Task: estimate the GGA-PBE result for a (001) slab of Ba2SnO4 (about 13 Å thick).
Answer: CBM depth below vacuum 1.2 eV

Task: estimate the r²SCAN result for Pd3In (Pm-3m, #221).
Answer: DOS within ~0.2 eV of EF 0.698 states/eV per atom and ⟨vF⟩ 3.944 10⁵ m/s

Q: What does DFT-LDA give for Ag2HgSiTe4(100) surface (I-42m, #121) (15.5 Å film)?
A: The ⟨dNN⟩ is 2.590 Å, the z_max − z_min of the slab's atomic positions is 15.66 Å and the shortest interatomic distance is 2.454 Å.

Task: estimate the r²SCAN+D3(BJ) result for a 2D slab of TiPtSe2Te2 (Pm, #6) (2 layers).
Answer: ⟨dNN⟩ 2.569 Å, thickness t measured between outermost atomic centres 9.840 Å and average layer-to-layer distance 6.361 Å

Task: estimate the PBE+D3 result for InP3O9 (Cc, #9).
Answer: electron band mass 0.79 m_e

Task: estimate the PET-OMAD-S (machine-learned potential) result for the (11-20) surface of In2AlAs2Sb (P3m1) (4.3 Å film).
Answer: surface energy 0.4 J/m²

Task: estimate the GGA-PBEsol result for a neutral Pd-on-Pt antisite (PdPt) (site 2 of 2) in PtPd2NiSi4 (Pm, #6) (32-atom cell, from the pure elements).
Answer: E_form 0.2 eV

Q: What does GGA-PBE give for the (11-20) surface of ScP (P63/mmc) (9.2 Å film) (remark: doubtful: it includes the strain energy of another functional's geometry)?
A: The surface energy is 1.5 J/m².

Task: estimate the LAK result for NbW7C8 (Fm-3m, #225).
Answer: DOS within ~0.4 eV of EF 0.451 states/eV per atom

Task: estimate the r²SCAN result for a 2D slab of ordered WS0.5Se1.5 (Pmc2_1, #26) (2 layers).
Answer: computed E_gap 1.3 eV

Q: What does GGA-PBE give for TaW2(010) surface (Fmmm, #69) (4.6 Å film)?
A: The ⟨dNN⟩ is 2.636 Å, the z_max − z_min of the slab's atomic positions is 2.333 Å and the shortest interatomic distance is 2.565 Å.

Q: What does PBE0@PBE give for the (001) surface of ZrGeO4 (I41/a) (10.5 Å film)?
A: The computed Eg^dir is 6.743 eV.

Task: estimate the GGA-PBEsol result for NaMg4Sc (F-43m).
Answer: a-axis lattice constant 8.399 Å

Q: What does GGA-PBE give for RuIr(110) surface (P4/mmm, #123) (11.4 Å film)?
A: The work function Φ is 5.2 eV.

Q: What does GGA-PBEsol give for CaBe2Ge2 (P4/nmm, #129)?
A: The DOS within ~0.4 eV of EF is 0.150 states/eV per atom.

Task: estimate the HSE result for hexagonal BaVSe3.
Answer: net spin moment 0.2 μB per atom